T2-phase B2GeTa5 by r2SCAN => shear modulus 167 GPa, Young's modulus 410 GPa, Poisson ratio 0.23, density 14.6 g/cm³, hydrostatic bulk modulus 249 GPa, universal anisotropy index 0.05